HSE run on Ag1 Co1 Sc1 Zn1 [Imm2] finished: total magnetic moment per atom = 0.31 μ_B/atom
PET-OMat-S (machine-learned potential) run on CrCo4 [I4/m] finished: elastic constant C44 = 162.0 GPa, polycrystalline Poisson's ratio ν (Hill average) = 0.159, polycrystalline longitudinal elastic wave velocity vl = 5.655 km/s, polycrystalline shear wave velocity = 3.602 km/s, Debye temperature from elastic constants = 532.2 K
GGA-PBEsol run on Al2 Ga1 N2 P1 [P3m1], -0.75% uniaxial strain along [11-20] finished: V/N = 13.6 Å³ per atom
PET-MAD-S 1.6+D3(BJ) (machine-learned potential) run on Ba4Se3Te [I4/mmm], +0.5% uniaxial strain along [110] finished: V/N = 37.7 Å³ per atom
HSE run on Mo1 Nb1 Si2 Y2 [P4̄m2] finished: total magnetic moment per atom = 0.24 μ_B/atom
GGA-PBEsol run on Ba2 Cu1 Zn1 [P4/mmm] (remark: without LO-TO splitting) finished: ω_max(Γ) = 106 1/cm
SevenNet-l3i5 (machine-learned potential) run on C1 N1 V1 Zr1 [R3̄m] finished: bulk modulus = 251 GPa
GFN1-xTB (tight binding) run on Al3 P4 Tl1 [P3m1] finished: min. optical phonon freq. at Γ (imag. as negative) = 41.30 1/cm